1. InCuO (space group C2/c, No. 15), 4 GPa: PBEsol V/N 16 Å³/atom